TASK predicts that an O vacancy with Mg in place of Hf beside it near the interface of monoclinic HfO2(001) on amorphous SiO2 (0.7 Å into the monoclinic HfO2 from interface 1) (remark: one site in one model; shallow levels aren't counted) has a stable charge with the Fermi level at the VBM of monoclinic HfO2 of 0.00 e and a stable charge with the Fermi level at the CBM of monoclinic HfO2 of -1 e.